cassiterite (SnO2) was studied in derived from DFT (r2SCAN), where its Eg (r2SCAN starting point of G0W0) equals 1.85 eV.
Cd2PtO4 [Pbam] was studied in derived from DFT (r2SCAN), where its Eg (r2SCAN starting point of G0W0) equals 1.01 eV.